DFT results

Sn₂PbCdZnSe₅ (space group Cm) / DFT (PBE) (remark: doubtful: the cell and its end members may not have kept one structure) / energy of mixing from Pb3CdZnSe5 and Sn3CdZnSe5 in the Cm structure: -0.064 meV/atom